Calculated properties

Crystal  Space group  Method  CIELAB lightness L*  a* coordinate in CIELAB color space  b* (CIELAB color)  Colour coordinate C* (CIELAB)
tetragonal Rh2NiAl  #123  r2SCAN  82  -1  3  3
orthorhombic PdPt2As  #63  r2SCAN  79  2  3  3
monoclinic MgAu2Ge  #11  r2SCAN  86  -1  -2  2
Mg5Rh3  I4/mmm  r2SCAN  81  2  8  8
hexagonal FePt2  #189  r2SCAN  80  4  1  4
rhombohedral Ba2Au6GaSi2  #166  r2SCAN  78  -2  8  9
orthorhombic MgIn6Ga2  #71  r2SCAN  94  0.00  0.00  0.00
tetragonal Y2Pd3AuGe4  #115  r2SCAN  75  7  6  9
orthorhombic La3RuN  #62  r2SCAN  75  1  1  2
SrPd2As  Pnma  r2SCAN  71  2  -3  3
SrIn4  I4/mmm  r2SCAN  82  0.00  -6  6
Au7Al  Fm-3m  r2SCAN  82  11  10  14